Calculated properties

- Ca3VN3 in Cmcm, (001) slab, 10.0 Å film: PBEsol ionization potential 2.9 eV
- ordered UO2Br0.5Cl0.5, freestanding sheet: HSE06 ionization potential 7.5 eV
- BaNiAuP in P4/nmm, (101) slab, 3.7 Å film: GAM ionization potential 4.2 eV
- CsTlO2 in R-3m, (11-20) slab, 7.1 Å film: MVS ionization potential 4.3 eV
- CdGeTeO6 in P312, (11-20) slab, 7.6 Å film: r2SCAN ionization potential 7.5 eV
- BiTeS in C2/m, (010) slab, 4.3 Å film: rMS-RPBEl ionization potential 4.4 eV
- GaCl in C2/m, freestanding sheet, 4 layers: LDA ionization potential 4.9 eV
- HfV2O6 in C2/m, (110) surface, 12.9 Å film: HSE06 ionization potential 6.7 eV
- GeO2 in Pna21, (100) slab, 5.2 Å film: r2SCAN ionization potential 8.4 eV
- CdAs2 in P21/c, (001) surface, 4.1 Å film: HSEsol ionization potential 5.5 eV
- Pb5S3Se2 in C2/m, (100) surface, 12.2 Å film: HSE06 ionization potential 5.3 eV
- Sr2ZnPBi in P21/m, (010) slab, 6.7 Å film: HISS+SOC ionization potential 4.0 eV
- BaZnOS in Pca21, (110) slab, 10.2 Å film: GAM ionization potential 4.2 eV
- Hf2ZrS4Se2, freestanding sheet: SCAN ionization potential 6.5 eV
- ordered Mg0.2Hg0.4Zn0.4Se in I-4m2, (100) slab, 6.2 Å film: HISS ionization potential 6.2 eV
- MgCuP in P63mc, (11-20) slab, 9.9 Å film: r²SCAN+rVV10 (remark: doubtful: the cells may differ in a second way, such as a distortion that only some of them made, so their differences needn't come from the stated change) ionization potential 4.1 eV